{"formula": "orthorhombic HfAsI", "sg": "Pmmn", "xc": "r2SCAN+D4", "electron effective mass for density of states calculations [m_0]": 1.74, "smallest splitting between the lowest and next conduction bands near the conduction band minimum [eV]": 0.00, "electron effective mass in the lightest direction [m_0]": 0.47, "effective electron mass m_n* in the direction of largest mass [m_0]": 4.35, "energy of the next band above the CBM at the same k-point, relative to the CBM [eV]": 0.04, "density of states effective mass of holes m_dh [m_0]": 0.33}
{"formula": "monoclinic LiTbMo₂O₈", "sg": "C2", "xc": "r2SCAN, of the electrons alone, at long wavelengths", "n": 2.012, "optical anisotropy Δn": 0.016}
{"formula": "orthorhombic NbMo₂Si₆", "sg": "Fmmm", "xc": "r2SCAN+rVV10", "calculated band gap [eV]": 0.0}
{"formula": "orthorhombic KTlCu₂O₂", "sg": "Imm2", "xc": "r2SCAN", "ΔH_f [eV/atom]": -0.8}